DFT results

| Compound | Space group | Case | Theory | Remark | Result |
|---|---|---|---|---|---|
| Pt10As3Te17 | P-1 | (0 0 1) facet | RPBE | - | adsorption energy of H by RPBE -0.09 eV |
| LaAg16Ga8Al7Se32 | P-4 | - | HSEsol | - | computed band gap 1.80 eV |
| MnNiAs | P-62m | (11-21) surface, slab: large | RPBE | - | adsorption energy of H by RPBE -0.41 eV |
| Mo3NiB3 | Cmcm | - | r2SCAN | - | volume 10.2 Å³ per atom |
| CaCo(BO3)2 | R-3 | - | r2SCAN | - | shear modulus 69 GPa; Young's modulus 178 GPa |
| ZrTi2N | Cmmm | (0 2 1) facet | r2SCAN | - | surface energy 2.26 J/m² |
| TiRuO4 | Cmmm | - | r2SCAN | - | elongation of the equilibrium shape 1.39; flatness of the equilibrium shape 1.27; share of the equilibrium shape on its main form of face 34 %; mean surface energy of the equilibrium shape 1.21 J/m²; formation energy of a 5 nm particle -2.088 eV per atom |
| Sr3Ir8Ge7Si | Amm2 | - | r2SCAN | - | net moment 0.00 μB per atom |
| SrAcAlTiO6 | F-43m | (2 1 0) facet | r2SCAN | - | surface energy 1.67 J/m² |
| Ba2LaIn5As6 | P3m1 | - | r2SCAN | - | density 5.66 g/cm³; energy above competing phases 29 meV/atom; cohesive energy 3.52 eV/atom |
| Ga3Se2S | Cmcm | - | r2SCAN+rVV10 | - | energy of formation -0.71 eV per atom |
| HfZr4N6 | C2/m | - | r2SCAN | - | volume 12.8 Å³ per atom |
| Sr6Mo5O20(AsO4) | P-1 | - | r2SCAN | the magnetic order is undecided | net moment 0.03 μB per atom |
| Zr23Sn8RuO64 | P-42m | - | r2SCAN | - | computed band gap 1.96 eV |
| BaPbHfTiO6 | R3m | - | r2SCAN | - | volume 13.5 Å³ per atom |
| Ag32O15N16TeS8 | P1 | - | r2SCANh | - | volume 15.3 Å³ per atom |